r2SCAN with HSE06 band edges predicts that Se on P's site in Cu4SiP8 (I41/a) (site 16f at 0.09 0.14 0.37) has an emission bandwidth at 300 K for hole capture by a center of charge 0 of 0.35 eV.